Q: What does ωB97X-D3(BJ) give for the gas-phase protolysis NbH3Cp2 + HCOOH → NbH2(HCOO)Cp2 + H2?
A: The distance between the Nb and H atoms of the reacting bond in the first reactant is 1.74 Å, the Mayer bond order (MBO) of the reactive Nb–H bond in the first reactant is 0.85, the net charge on the Nb atom in reactant 1 by Hirshfeld partitioning is 0.41 e, the second reactant's reacting H–O bond length is 0.97 Å and the MBO of the reacting H–O bond in reactant 2 is 0.95.